DFT results

| formula | symmetry | functional | result |
|---|---|---|---|
| La$_4$CuTe$_3$ | Cmmm | r2SCAN+rVV10 | formation energy from the elements -1.36 eV per atom |
| Ti3InB | Pm-3m | DFT (r2SCAN) | free-carrier plasma frequency 1.35 eV; Fermi velocity v$_F$ (rms) 2.16 ×10⁵ m/s; product of resistivity and mean free path 64.0 ×10⁻¹⁶ Ω m² |
| Tl2H2Se | C2/m | r2SCAN+rVV10 | valence band DOS mass 1.6 m_e; valence band effective density of states N$_v$ at room temperature 5.2e+19 per cm³; energy separation ΔE to the next valence band 0.66 eV |
| MgNbNi6 | P4/mmm | DFT (r2SCAN) | number of electrons in occupied 4d states per Nb atom 4.4; E$_F$-referenced center of mass of the occupied Nb 4d partial DOS -3.42 eV; number of electrons in occupied 3d states per Ni atom 8.9; E$_F$-referenced center of mass of the occupied Ni 3d partial DOS -1.93 eV |